Calculated properties

r2SCAN predicts that a Zn atom (bonded to 3 O and 1 H; to 4 O without the defect; 1.90 Å from the defect) at an O vacancy holding one H (charge -1; as H on metal; the missing O was bonded to 1 Ga and 3 Zn; nearest metals Zn at 1.8 Å, Zn at 1.9 Å, Ga at 2.3 Å, Zn at 2.4 Å and Zn at 3.3 Å) in gallium zinc oxide (amorphous, 1 Ga per 2 Zn) (remark: such values missed their lab check; a learned potential made the glass; metals trap two of the electrons, and in HSE06 such forms are almost never as stable as charge +1; includes a lasting rearrangement of the glass) has a ⁶⁷Zn quadrupolar coupling constant C_Q of 31.9 MHz and a quadrupole asymmetry parameter η of 0.49.
r2SCAN predicts that a Zn atom (bonded to 5 O; to 4 O without the defect; 2.64 Å from the defect) at interstitial H (charge -1; as a hydroxyl; nearest metals Zn at 2.3 Å, Zn at 2.6 Å, In at 2.7 Å, In at 2.9 Å and In at 2.9 Å) in a-InGaZnO (In:Ga:Zn = 5:1:6) (remark: such values missed their lab check; a learned potential made the glass; it may ionize in a larger cell; metals trap two of the electrons, and in HSE06 such forms are almost never as stable as charge +1; includes a lasting rearrangement of the glass) has a ⁶⁷Zn quadrupolar coupling constant C_Q of 10.6 MHz and a quadrupole asymmetry parameter η of 0.64.
r2SCAN predicts that a Zn atom (bonded to 4 O; 2.78 Å from the defect) at interstitial H (charge -1; as a hydroxyl; nearest metals Ga at 2.4 Å, Zn at 2.6 Å, Zn at 2.7 Å, Zn at 2.8 Å and Zn at 2.8 Å) in gallium zinc oxide (amorphous, 1 Ga per 5 Zn) (remark: such values missed their lab check; a learned potential made the glass; metals trap two of the electrons, and in HSE06 such forms are almost never as stable as charge +1; includes a lasting rearrangement of the glass) has a ⁶⁷Zn quadrupolar coupling constant C_Q of 27.4 MHz and a quadrupole asymmetry parameter η of 0.53.
HSE06 on r2SCAN geometries predicts that a Zn atom (bonded to 4 O; 3.59 Å from the defect) at interstitial H (charge -1; as H on metal; nearest metals Zn at 1.6 Å, Zn at 1.7 Å, In at 2.9 Å, In at 3.3 Å and Zn at 3.6 Å) in indium zinc oxide (amorphous, 2 In per 1 Zn) (remark: such values missed their lab check; a learned potential made the glass; usually not the lowest form at this charge; includes a lasting rearrangement of the glass) has a ⁶⁷Zn quadrupolar coupling constant C_Q of 22.2 MHz.
r2SCAN predicts that a Zn atom (bonded to 3 O and 1 H; to 4 O without the defect; 1.69 Å from the defect) at an O vacancy with one H 2.2 Å away (charge -1; as H on metal; the missing O was bonded to 2 In and 1 Zn; the metals nearest to the vacant site are In at 1.6 Å, Zn at 1.7 Å, In at 2.4 Å, Ga at 3.3 Å and In at 3.5 Å) in a-InGaZnO (In:Ga:Zn = 3:1:1) (remark: such values missed their lab check; a learned potential made the glass; it may ionize in a larger cell; metals trap two of the electrons, and in HSE06 such forms are almost never as stable as charge +1; the sign means little, as η is near 1) has a ⁶⁷Zn quadrupolar coupling constant C_Q of -9.6 MHz and a quadrupole asymmetry parameter η of 0.97.
HSE06 on r2SCAN geometries predicts that a Zn atom (with a share of the trapped electrons; neighbours O at 1.92, 1.95 and 2.29 Å; nearest metal Zn at 2.43 Å; 2.55 Å from the defect) at interstitial H (charge -1; as a hydroxyl; nearest metals Zn at 2.4 Å, Zn at 2.4 Å, Zn at 2.5 Å, Zn at 2.6 Å and Zn at 2.6 Å) in indium zinc oxide (amorphous, 1 In per 5 Zn) (remark: such values missed their lab check; a learned potential made the glass; it may ionize in a larger cell; metals trap two of the electrons, and in HSE06 such forms are almost never as stable as charge +1; includes a lasting rearrangement of the glass) has a ⁶⁷Zn quadrupolar coupling constant C_Q of 35.0 MHz and a quadrupole asymmetry parameter η of 0.55.
r2SCAN with semicore states gives a Zn atom (bonded to 4 O at 1.85 to 2.14 Å) in amorphous InGaZnO4 (cooled at 3 K/ps) (defect-free, quenched sample 6) (remark: such values missed their lab check; a learned potential made the glass) a ⁶⁷Zn quadrupolar coupling constant C_Q of 33.4 MHz.
r2SCAN predicts that a Zn atom (bonded to 4 O; 3.66 Å from the defect) at interstitial H (charge -1; as a hydroxyl; nearest metals Zn at 2.3 Å, Zn at 2.5 Å, Zn at 2.7 Å, In at 2.7 Å and In at 2.7 Å) in indium zinc oxide (amorphous, 1 In per 3 Zn) (remark: such values missed their lab check; a learned potential made the glass; it may ionize in a larger cell; metals trap two of the electrons, and in HSE06 such forms are almost never as stable as charge +1) has a ⁶⁷Zn quadrupolar coupling constant C_Q of 10.7 MHz and a quadrupole asymmetry parameter η of 0.85.
r2SCAN predicts that a Zn atom (neighbours O at 1.98, 2.03, 2.13 and 2.39 Å; H at 1.69 Å; nearest metal Zn at 2.84 Å; 1.69 Å from the defect) at interstitial H (charge -1; as H on metal; nearest metals Zn at 1.7 Å, Zn at 1.9 Å, Zn at 2.0 Å, Zn at 3.1 Å and Zn at 3.4 Å) in a-InGaZnO (In:Ga:Zn = 1:3:6) (remark: such values missed their lab check; a learned potential made the glass; usually not the lowest form at this charge; includes a lasting rearrangement of the glass) has a ⁶⁷Zn quadrupolar coupling constant C_Q of -19.0 MHz and a quadrupole asymmetry parameter η of 0.40.
r2SCAN gives a Zn atom (bonded to 3 O; to 4 O without the defect; 2.51 Å from the defect) at an O vacancy (charge 0; the missing O was bonded to 1 In, 1 Ga and 2 Zn; nearest metals Ga at 1.7 Å, Zn at 2.0 Å, In at 2.4 Å, Zn at 2.5 Å and Ga at 3.2 Å) in a-InGaZnO (In:Ga:Zn = 3:2:1) (remark: such values missed their lab check; a learned potential made the glass) a ⁶⁷Zn quadrupolar coupling constant C_Q of 52.4 MHz and a quadrupole asymmetry parameter η of 0.22.
HSE06 on r2SCAN geometries gives a Zn atom (bonded to 4 O; 2.53 Å from the defect) at an O vacancy (charge +2; the missing O was bonded to 5 Zn; nearest metals Zn at 2.0 Å, Zn at 2.1 Å, Zn at 2.1 Å, Zn at 2.5 Å and Zn at 2.5 Å) in indium zinc oxide (amorphous, 1 In per 2 Zn) (remark: such values missed their lab check; a learned potential made the glass; includes a lasting rearrangement of the glass; the sign means little, as η is near 1) a ⁶⁷Zn quadrupolar coupling constant C_Q of -31.2 MHz.
LAK on r2SCAN geometries predicts that a Zn atom (bonded to 4 O; 3.72 Å from the defect) at an O vacancy holding two H (charge +2; as one H on metal and a hydroxyl; the missing O was bonded to 2 In and 2 Zn; nearest metals In at 2.1 Å, In at 2.2 Å, Zn at 2.6 Å, Zn at 3.1 Å and Zn at 3.2 Å) in a-InGaZnO (In:Ga:Zn = 2:1:3) (remark: such values missed their lab check; a learned potential made the glass) has a ⁶⁷Zn quadrupolar coupling constant C_Q of -15.6 MHz.
r2SCAN gives a Zn atom (bonded to 4 O; 3.68 Å from the defect) at interstitial H (charge -1; as H on metal; nearest metals Ga at 1.6 Å, Zn at 2.3 Å, Zn at 2.4 Å, Ga at 2.7 Å and Zn at 3.1 Å) in a-InGaZnO (In:Ga:Zn = 1:3:2) (remark: such values missed their lab check; a learned potential made the glass; usually not the lowest form at this charge) a ⁶⁷Zn quadrupolar coupling constant C_Q of 27.2 MHz and a quadrupole asymmetry parameter η of 0.56.
r2SCAN predicts that a Zn atom (bonded to 4 O; 3.45 Å from the defect) at an O vacancy holding one H (charge +1; as H on metal; the missing O was bonded to 2 Ga and 1 Zn; nearest metals Ga at 1.8 Å, Ga at 2.7 Å, Zn at 3.0 Å, Zn at 3.5 Å and Ga at 3.6 Å) in gallium zinc oxide (amorphous, 1 Ga per 1 Zn) (remark: such values missed their lab check; a learned potential made the glass) has a ⁶⁷Zn quadrupolar coupling constant C_Q of 16.5 MHz and a quadrupole asymmetry parameter η of 0.16.
LAK on r2SCAN geometries gives a Zn atom (bonded to 4 O; 3.54 Å from the defect) at an O vacancy (charge 0; the missing O was bonded to 1 In and 2 Zn; nearest metals Zn at 1.9 Å, Zn at 2.0 Å, Ga at 2.7 Å, In at 2.7 Å and Zn at 3.5 Å) in amorphous In-Ga-Zn oxide (In:Ga:Zn = 1:1:2) (remark: such values missed their lab check; a learned potential made the glass) a ⁶⁷Zn quadrupolar coupling constant C_Q of 42.4 MHz.
LAK on r2SCAN geometries predicts that a Zn atom (bonded to 4 O; 3.80 Å from the defect) at an O vacancy (charge +2; the missing O was bonded to 2 In and 1 Zn; nearest metals In at 1.7 Å, In at 2.4 Å, Zn at 2.8 Å, Ga at 3.1 Å and Zn at 3.5 Å) in a-InGaZnO (In:Ga:Zn = 2:1:2) (remark: such values missed their lab check; a learned potential made the glass) has a ⁶⁷Zn quadrupolar coupling constant C_Q of -17.4 MHz.
HSE06 on r2SCAN geometries predicts that a Zn atom (bonded to 5 O; to 4 O without the defect; 2.46 Å from the defect) at interstitial H (charge -1; as a hydroxyl; nearest metals Zn at 2.5 Å, Zn at 2.5 Å, In at 2.7 Å, Zn at 2.7 Å and Zn at 2.8 Å) in a-InGaZnO (In:Ga:Zn = 1:1:4) (remark: such values missed their lab check; a learned potential made the glass; metals trap two of the electrons, and in HSE06 such forms are almost never as stable as charge +1; includes a lasting rearrangement of the glass) has a ⁶⁷Zn quadrupolar coupling constant C_Q of 5.8 MHz.
LAK on r2SCAN geometries predicts that a Zn atom (bonded to 6 O; 3.60 Å from the defect) at interstitial H (charge -1; as H on metal; nearest metals Ga at 1.5 Å, Zn at 2.4 Å, Ga at 2.5 Å, Ga at 2.9 Å and Ga at 3.3 Å) in gallium zinc oxide (amorphous, 2 Ga per 1 Zn) (remark: such values missed their lab check; a learned potential made the glass; usually not the lowest form at this charge) has a ⁶⁷Zn quadrupolar coupling constant C_Q of -24.3 MHz.
r2SCAN gives a Zn atom (neighbours O at 1.88, 1.90 and 2.03 Å; H at 1.65 Å; nearest metal Zn at 2.90 Å; 1.65 Å from the defect) at an O vacancy holding one H (charge +1; as H on metal; the missing O was bonded to 1 In and 2 Zn; nearest metals Zn at 1.8 Å, In at 2.1 Å, Zn at 2.4 Å, Zn at 3.4 Å and Zn at 3.5 Å) in indium zinc oxide (amorphous, 1 In per 1 Zn) (remark: such values missed their lab check; a learned potential made the glass; the structure isn't a minimum in HSE06) a ⁶⁷Zn quadrupolar coupling constant C_Q of -20.9 MHz and a quadrupole asymmetry parameter η of 0.78.
HSE06 on r2SCAN geometries predicts that a Zn atom (neighbours O at 1.92, 1.99 and 2.00 Å; H at 1.78 Å; nearest metal In at 2.90 Å; 1.78 Å from the defect) at interstitial H (charge -1; as H on metal; nearest metals Zn at 1.8 Å, In at 1.9 Å, Ga at 2.9 Å, Zn at 2.9 Å and In at 3.1 Å) in amorphous In-Ga-Zn oxide (In:Ga:Zn = 1:4:1) (remark: such values missed their lab check; a learned potential made the glass; usually not the lowest form at this charge) has a ⁶⁷Zn quadrupolar coupling constant C_Q of 30.4 MHz and a quadrupole asymmetry parameter η of 0.30.
r2SCAN with semicore states predicts that a Zn atom (bonded to 4 O at 1.95 to 2.02 Å) in gallium zinc oxide (amorphous, 5 Ga per 1 Zn) (defect-free, quenched sample 8) (remark: such values missed their lab check; a learned potential made the glass) has a ⁶⁷Zn quadrupolar coupling constant C_Q of -8.9 MHz.